Simulation summary

DFT (r2SCAN) predicts that an O atom (bonded to 3 In; 3.89 Å from the defect) at interstitial H (charge +1; as a hydroxyl; nearest metals In at 2.7 Å, In at 2.7 Å, In at 2.8 Å, In at 3.1 Å and In at 3.3 Å) in In₂O₃ in the amorphous state (remark: such values missed their lab check; a learned potential made the glass; includes a lasting rearrangement of the glass) has a ¹⁷O quadrupole coupling constant (C_Q) of -5.04 MHz and a quadrupolar asymmetry parameter ηQ of 0.73. LAK on r2SCAN geometries predicts that an O atom (neighbours Ga at 1.83 Å (which has 3 O), Zn at 1.88 Å (4 O), In at 2.08 Å (5 O); 3.28 Å from the defect) at an O vacancy (charge +1; the missing O was bonded to 2 Ga and 1 Zn; nearest metals Zn at 1.8 Å, Ga at 1.9 Å, Ga at 2.3 Å, Ga at 2.9 Å and Ga at 3.6 Å) in amorphous mixed oxide of indium, gallium and zinc in the atomic proportions 1:2:1 (remark: not checked against measurements; a learned potential made the glass; this form is never the stable one in HSE06) has a contact hyperfine parameter for O-17 of -61.5 MHz, a ¹⁷O hyperfine tensor eigenvalue closest to zero of -52.5 MHz, a ¹⁷O hyperfine coupling Ayy (intermediate-magnitude principal value) of -52.8 MHz and a largest-magnitude principal value of the ¹⁷O hyperfine tensor of -79.2 MHz. r2SCAN with a full core hole predicts that an O atom (of a hydroxyl; neighbours In at 2.17 Å (which has 6 O), In at 2.25 Å (6 O), In at 2.29 Å (6 O); H at 0.967 Å; 0.97 Å from the defect) at interstitial H (charge +1; as a hydroxyl; nearest metals In at 2.7 Å, In at 2.7 Å, In at 2.8 Å, In at 3.2 Å and Ga at 3.4 Å) in amorphous mixed oxide of indium, gallium and zinc in the atomic proportions 2:1:1 (1 eV broadening, energy scale calibrated to ZnO's measured peak) (remark: such values missed their lab check; a learned potential made the glass) has a leading-edge position of the O K-edge XAS at σ_abs = 0.25 Mb of 533.51 eV, a centre of gravity of the oxygen K-edge X-ray absorption spectrum over 528–548 eV of 539.32 eV, a location of the 1st of 2 maxima in the O K-edge absorption cross-section of 535.7 eV and an energy of the 2nd of 2 peaks in the O K-edge XANES of 539.8 eV. ωB97M-V//ωB97X-D3(BJ) gives the reactant complex of the gas-phase ligand exchange MoO2F2 + SiH3N(CH3)2 → MoO2(N(CH3)2)F + SiH3F (singlet) (remark: not checked against measurements) an enthalpy relative to the separated reactants at 298 K of -85.1 kJ/mol. transition-state theory on rev-vdW-DF2//r2SCAN+rVV10 predicts that tetrakis(dimethylamido)hafnium adsorbed on a full inhibitor layer of 1,2,4-triazole (bound by triazole → C2H3N3*; 3.8 per nm²) on bare Ru(0001) slab (1.57 nm² cell) (remark: not checked against measurements; with estimated vibrations) has a kB T² d ln k_des/dT for molecular desorption at 250 °C of 0.64 eV, a log10 of the first-order rate constant for molecular desorption in s⁻¹ at 150 °C of 11.4 and a log10 of the first-order rate constant for molecular desorption in s⁻¹ at 250 °C of 12.9. r2SCAN+rVV10 gives isopropoxodimethylaluminium adsorbed on methylated amorphous SiO₂ with 2.8 Si-CH₃/nm² and 1.4 OH/nm² (model of SiOCH) (1.45 nm² cell) (remark: not checked against measurements; one patch of a glass that a learned potential made; the slab may have a lower form) an adsorption energy of the intact molecule, negative when bound of -1.47 eV. r2SCAN+rVV10 gives HfI₄ on clean α-Al₂O₃(0001) (coverage 0.73 per nm², intact) (remark: at best metastable, as a reacted form is lower in r2SCAN+rVV10) a minimum I-Al distance between adsorbate I and surface Al of 2.62 Å, a minimum Hf-O distance between adsorbate Hf and surface O of 2.08 Å and a largest change in Hf-I bond length on adsorption of 0.352 Å. HISS predicts that Irᵢ in zincblende GaAs (net spin 2 μB at charge +1 and 1 μB at charge 0, in a metastable form at charge +1) (remark: the spin is unsure; such values missed their lab check) has a lattice relaxation energy in charge state +1, starting from the relaxed structure of charge state 0 of 0.35 eV, a Huang–Rhys factor S for relaxation in charge state +1 from the geometry of charge state 0 of 40, an effective mode energy in charge state +1, one-dimensional +1/0 configuration coordinate of 9 meV, a lattice relaxation energy in charge state 0, starting from the relaxed structure of charge state +1 of 0.29 eV, a Huang–Rhys factor S for relaxation in charge state 0 from the geometry of charge state +1 of 23 and an effective mode energy in charge state 0, one-dimensional +1/0 configuration coordinate of 12 meV. ωB97X-D3(BJ) predicts that the pre-reactive complex for the oxidative addition reaction Pt(CH₃)₂ + H₂O → PtH(CH₃)₂(OH) in the gas phase (singlet) has an entropy minus the summed entropies of the isolated reactants, all at 1 bar and 298 K of -127.9 J/(mol K) and a total Hirshfeld charge of the reactant 1 fragment of -0.16 e. harmonic transition-state theory on r2SCAN+rVV10//rev-vdW-DF2 gives the surface reaction MoF(ads) → Mo(ads) + F(ads) on Mo(321) (remark: the same calculation in rev-vdW-DF2 missed its lab check on barriers) a lg(k_fwd/s⁻¹) at 200 °C of 9.4, a lg(k_fwd/s⁻¹) at 300 °C of 9.9, a lg(k_fwd/s⁻¹) at 400 °C of 10.3 and a log10(k_rev/s⁻¹) at 300 °C, per site at unit coverages of 7.7. r2SCAN-D4//ωB97X-D3(BJ) gives the gas-phase ligand exchange RhCl(CO)2 + AlH(CH3)2 → RhH(CO)2 + Al(CH3)2Cl (remark: not checked against measurements) a TS enthalpy at 298 K relative to separated reactants (singlet pathway, step 2 of 2) of -196.9 kJ/mol. ωB97M-V//r2SCAN+rVV10 predicts that trichloro(cyclopentadienyl)hafnium adsorbed on H-passivated Si(100)-2×1 with each dimer atom bonded to one H (1.18 nm² cell) (remark: not checked against measurements) has an adsorption energy of the intact molecule, negative when bound of -0.61 eV. a collision-limit estimate on CCSD(T)//PBE0-D3(BJ) gives the gas-phase reaction CdEt2 → CdEt + Et (remark: not checked against measurements) a maximum possible log10 k∞ at 200 °C, k∞ in s⁻¹ of -6.1, a maximum possible log10 k∞ at 300 °C, k∞ in s⁻¹ of -1.6 and a maximum possible log10 k∞ at 400 °C, k∞ in s⁻¹ of 1.5. ωB97M-V//ωB97X-D3(BJ) gives CClBrI⁺ → I⁺ + CClBr in the gas phase (remark: not checked against measurements) a dissociation energy (T = 0 K) of 4.17 eV. DFT (r2SCAN) gives an In atom (bonded to 6 O; 3.36 Å from the defect) at interstitial H (charge -1; as H on metal; nearest metals In at 1.9 Å, In at 2.0 Å, In at 3.2 Å, In at 3.4 Å and In at 3.5 Å) in amorphous indium gallium oxide with an atomic In:Ga ratio of 3:1 (remark: not checked against measurements; a learned potential made the glass; usually not the lowest form at this charge; without the cell's charged background, about 0.2 eV higher per unit of positive charge; with the core hole its sign may differ) an initial-state In 1s core-level shift (CLS) from the mean In binding energy in the defect-free film of -0.20 eV and an initial-state In 1s core-level binding energy shift relative to the same atom in the defect-free structure of -0.26 eV. HSE06 on r2SCAN geometries predicts that an In atom (neighbours O at 2.05, 2.08, 2.11, 2.16 and 2.22 Å; nearest metal Ga at 3.00 Å; 5.55 Å from the defect) at an O vacancy (charge +1; the missing O was bonded to 2 In and 1 Ga; nearest metals In at 2.0 Å, In at 2.2 Å, Ga at 2.8 Å, Zn at 3.8 Å and Zn at 4.0 Å) in a-InGaZnO₄ at a low density of 5.53 g/cm³ (remark: a learned potential made the glass; this form is never the stable one in HSE06) has a s-channel spin population in the atom's projector augmented-wave sphere of 0.001 electrons, a p spin population ρp inside the atom's PAW sphere of 0.001 electrons and a d component of the site-projected spin magnetisation (PAW sphere) of 0.001 electrons. DFT (r2SCAN) predicts that wurtzite AlN doped with 25% B on the cation sites (stress-free, one quasi-random Al36B12N48 cell) has an ε11^S (static, ⊥ c) of 8.85 and a static dielectric constant parallel to c at constant strain, ε∥^S of 11.56. one-shot HSE06 on r2SCAN+rVV10 orbitals and geometries predicts that a free-standing slab model of the anatase (I41/amd) TiO₂ (101) surface containing 4 cation layers (2×1 cell, with 4 H2O taken up on each face per 39 Å² cell) (remark: not checked against measurements; these methods wrongly put other TiO2 phases below rutile) has an energy relative to bulk rutile (P42/mnm) and isolated H₂O at 0 K of -248.7 meV per cation and a parent-crystal energy referenced to the bulk P42/mnm rutile phase of -90.5 meV per cation. hybrid DFT (HSE06) predicts that wurtzite GaN doped with 33.3% Dy on the cation sites (stress-free, one quasi-random Ga32Dy16N48 cell) (remark: not checked against measurements) has a squared thickness-mode coupling factor k_t² of 9.2 %. r2SCAN+rVV10 predicts that polar orthorhombic (Pca21) Hf0.5Zr0.5O2 with La on 6.25% of the cation sites and compensating vacancies on 1.56% of the O sites ((001) film at -1% biaxial strain, one quasi-random Hf15Zr15La2O63 cell, uniform polarization reversal with the polar and spacer layers swapping roles) has a cell volume per cation at the saddle point of 33.72 Å³ and a calculated band gap (at the transition state) of 4.07 eV. ωB97M-V//r2SCAN+rVV10 gives CO adsorbed on bare Cu2O(111) (coverage 0.81 per nm², intact) (remark: distant slab atoms move, so it may depend on the cell's size; the surface is metastable, as it has a lower form) a ΔE_ads (negative means binding) of -1.26 eV. ωB97M-V//ωB97X-D3(BJ) gives the gas-phase reaction Hf(CH3O)(MeCp)2(CH3) + Si(OH)(NH2)3 → Hf(OSi(NH2)3)(CH3O)(MeCp)(CH3) + MeCpH (second reactant: a molecular model of a silanol on nitride; surface modeled: silicon nitride; MeCpH: 1-methylcyclopentadiene) (remark: not checked against measurements) a singlet TS enthalpy relative to isolated reactants (T = 298 K) of 44.0 kJ/mol. r2SCAN+rVV10//rev-vdW-DF2 gives the step in which surface-bound Al(N(CH₃)₂)3 and ScBr₃ react to leave Al(N(CH₃)₂)3Br and ScBr₂ bound to the (111) face of Al₃Sc terminated by aluminum and scandium (remark: this method puts whole depositions too far uphill) a surface reaction energy ΔE, each adsorbate in its own cell of 0.80 eV. ωB97M-V without VV10//ωB97X-D3(BJ) predicts that gaseous TaF5(NMe3) (name: pentafluoro(trimethylamine)tantalum) has an electric dipole moment of 5.54 D.